DFT results

We ran one-shot HSE06 on r2SCAN+rVV10 orbitals and geometries on a polar o-phase (Pca21) HfO2 (001) film with 6 layers of metal ions and vacuum on both sides (c as the polar axis, each termination takes up 3 H2O per cell of area 26 Å², terminations named for their as-cleaved polarity) (remark: not checked against measurements; the film left that phase as it relaxed, and what it became depends on the search) and found that its surface excess energy per unit area relative to the parent crystal and gaseous H2O at 0 K, averaged over both sides is -0.254 J m⁻² and its excess energy over the bulk monoclinic (P21/c) polymorph and free H2O molecules at 0 K is 2.7 meV per cation.

When a surface O atom (bonded to 3 La; level with the surface's top heavy atom; one of 9 alike) of bare hexagonal La2O3(0001) is calculated with r2SCAN on r2SCAN+rVV10 geometries (remark: a little less sure, as it converged slowly), the atoms-in-molecules (AIM) charge on O with the core vacancy present and its charge counted is -0.83 e.

We ran scalar-relativistic ωB97M-V on an isolated Na⁰–Te⁰ atom pair (lowest-lying state found, measured from the free-atom dissociation limit) (remark: not checked against measurements) and found that its V(r = 0.25 Å) is 6289.1 eV, its V(r = 0.3 Å) is 4174.3 eV, its V(r = 0.35 Å) is 2914.4 eV, its V(r = 0.45 Å) is 1496.3 eV, its V(r = 0.5 Å) is 1102.4 eV and its V(r = 0.6 Å) is 638.6 eV.

We ran PBE0-D3(BJ)//ωB97X-D3(BJ) on the reaction RuH(PF3)(g) + e⁻ → Ru(PF3)(g) + H⁻(g) (remark: not checked against measurements) and found that its minimum energy thermochemically required for the reaction at 0 K is 2.15 eV.

When a Mn_Sc substitutional defect at the Σ3 (112)[1-10] symmetric tilt GB in Al3Sc (L1_2) (Sc-site substitution, d = 3.5 Å from the GB plane, GB area per solute 1.64 nm²) is calculated with r2SCAN (remark: not checked against measurements), the segregation energy relative to a substitutional site in bulk Al3Sc (negative = favorable segregation) is -0.24 eV.

We ran r2SCAN on a Zn atom (with a share of the trapped electrons; neighbours O at 1.96, 2.06 and 2.12 Å; nearest metal Ga at 2.55 Å; 1.65 Å from the defect) at an O vacancy (charge 0; the missing O was bonded to 2 In, 1 Ga and 1 Zn; nearest metals Ga at 1.4 Å, Zn at 1.6 Å, In at 2.5 Å, In at 2.9 Å and Ga at 3.1 Å) in low-density amorphous InGaZnO4 (5.53 g/cm³) (remark: a learned potential made the glass) and found that its change in atomic-sphere s occupancy Δns (same atom, with the defect minus without) is 0.05.

When a recoiling N atom in AlN in P63mc (wurtzite structure, bonded to 4 Al, 192-atom cell at 0 K, kicked along [-0.37 1 -0.63 0.32], 20° from pointing at a bonded neighbour, on a line that passes 0.7 Å from the Al atom 1.8 Å ahead, one trajectory after a recoil of 39.1 eV) is calculated with HSE06 on r2SCAN geometries (remark: not checked against measurements), the E_stored (relaxed defect configuration) is 9.16 eV.

When the gas-phase dissociative electron attachment e⁻ + FeCpMe(CO) → FeMe(CO) + Cp⁻ is calculated with ωB97M-V//ωB97X-D3(BJ) (remark: not checked against measurements), the minimum energy thermochemically required for the reaction at 0 K is 1.22 eV.